At the r²SCAN ΔSCF on r²SCAN+rVV10 geometries level, a Cl atom (bonded to Si, and to 2 Hf of the surface; one of 2 alike) of intact adsorbed Si2Cl6 on bare monoclinic HfO2(001) (coverage 0.95 per nm²) (remark: its lab check passed, but had no case like this; the surface is metastable, as it has a lower form; at best metastable, as a reacted form is lower) shows a core-level Cl 2p3/2 binding energy (from the vacuum level of the adsorbate-free surface, calibrated to one measured line) of 204.72 eV.